DFT results

| Crystal | Space group | System | Theory | Remark | Result | measured |
|---|---|---|---|---|---|---|
| Ga₅AlAs₄Sb₂ | Pmm2 | neutral vacancy on the As sublattice (site 2 of 4), supercell size: 24 atoms | HSE06 | doubtful | net spin magnetisation per cell 0.000 μB; maximum site-projected spin moment 0.000 μB | - |
| WRu₂Ir | Cmcm | - | r²SCAN+SOC | - | V/N 14.2 Å³ per atom | - |
| Fe₂Ni₅(100) | C2/m | 10.0 Å slab | PBEsol | - | average nearest-neighbor distance 2.407 Å; film thickness (nucleus to nucleus) 9.032 Å; shortest interatomic distance 2.359 Å | - |
| α-quartz SiO₂ | P3₂21 | - | MACE-MPA-0 (machine-learned potential) | - | bulk modulus B_0 35 GPa | bulk modulus = 36.6 GPa (quartz) |
| HfTeSe4 | P2/m | sheet, 1 layer | LAK | doubtful: it includes the strain energy of another functional's geometry | E_f -0.64 eV/atom | - |
| Y₂SbTe(110) | P4/mmm | 15.3 Å slab | LDA | doubtful | density of states N(E) averaged over approximately E_F ± 0.2 eV 0.433 states/eV per atom | - |
| MgIrAgIn(110) | F4̄3m | 6.8 Å slab | r²SCAN+SOC | doubtful | density of states N(E) averaged over approximately E_F ± 0.2 eV 0.454 states/eV per atom | - |
| Ta₈Au | I4/mmm | - | PBEsol | - | stiffness matrix element C33 283.6 GPa; stiffness matrix element C44 89.24 GPa; Voigt-Reuss-Hill Poisson ratio ν_VRH 0.341; longitudinal sound velocity v_l (polycrystalline) 4.250 km s⁻¹; speed of sound (shear waves, polycrystal) 2.086 km s⁻¹; Θ_D (elastic) 268.4 K | - |
| Cd5HgSSe5 | R3 | - | HSE06 | - | calculated largest gap near E_F 1.312 eV; calculated HOMO-LUMO gap 1.312 eV | - |
| Fe₄Co₃Pd(110) | I4₁/amd | 10.2 Å slab | TM | - | work function φ 4.88 eV | - |
| Hg₃ZnSe₂Te₂ | Pm | As substituting for Te (next to 4 Hg), substituted fraction x = 1/8 | HSE06 | doubtful: it includes the strain energy of another functional's geometry | substitutional energy 1.03 eV | - |
| Sn3Ge4C | P3m1 | - | r2SCAN | - | density of states N(E) averaged over approximately E_F ± 0.4 eV 0.127 states/eV per atom | - |
| Ca₆Pt₅Au | Immm | neutral vacancy on the Ca sublattice (next to 2 Au, 6 Ca and 6 Pt), supercell size: 24 atoms | LDA | - | density of states N(E) averaged over approximately E_F ± 0.4 eV 0.321 states/eV per atom | - |
| Y₅P₄S(110) | I4/m | 12.5 Å slab | HISS | doubtful: it includes the strain energy of another functional's geometry | surface energy γ 1.38 J/m2 | - |
| LaPtSi₂ | Cmcm | - | PBEsol | - | V/N 19.2 Å³ per atom | - |
| LaSAt | R3̄m | Cl substituting for S, substituted fraction x = 1/8 | HSE06+D3(BJ) | doubtful: it includes the strain energy of another functional's geometry | substitutional energy 0.94 eV | - |